Simulation summary

Na3AuSe2 (space group R-3c) was studied in r2SCAN, where its electron effective mass equals 0.35 electron masses.

B2 PdMn (space group Pm$\bar{3}$m, no. 221) (+1.2% biaxial strain in the (001) plane) was studied in PBEsol (remark: not the ground state), where its lowest optical phonon at the zone centre (negative if imaginary) equals 203.8 cm⁻¹.

WYN$_{3}$ (space group P2$_{1}$/m, no. 11) was studied in HSE06, where its calculated smallest direct gap equals 2.338 eV.

Hg$_{3}$AuPt$_{2}$ (space group P4/mmm, no. 123) (at 3 GPa) was studied in HSE06 (remark: without LO-TO splitting), where its highest zone-center phonon equals 147 cm⁻¹.

Within r2SCAN, CdBaOS (space group P6$_{3}$mc, no. 186) is found to have a volume of 23.9 Å³ per atom.

weberite-type TaLa$_{3}$O$_{7}$ (space group Cmcm, no. 63) (-2% uniaxial strain along [010]) was studied in r2SCAN, where its static dielectric constant equals 48.4.

Within PET-MAD-S 1.6 (machine-learned potential), Zn$_{7}$HgSe$_{8}$ (space group P3m1, no. 156) is found to have an elastic constant C44 of 23.16 GPa, a Poisson's ratio (Hill average) of 0.302, a longitudinal speed of sound in a polycrystal of 4.055 km/s, a transverse speed of sound in a polycrystal of 2.160 km/s and an elastic Debye temperature of 250.7 K.

Within PBEsol, ZnCuAu (space group P3m1, no. 156) is found to have a bulk modulus of 150 GPa.